First-principles data

According to MS-PBEl, the (110) surface of MgNi2Ga [P4/mmm] (4.1 Å film) (remark: doubtful: it includes the strain energy of another functional's geometry) has a specific surface energy of 1.3 J/m².
At the r²SCAN-L level, Ca-site Bi (site 1 of 3) in breyite (CaSiO3) [P-1] (on 1 of 6 sublattice sites) shows a net μ_spin per cell of 1 μB and a largest atomic spin magnetic moment of 0.461 μB.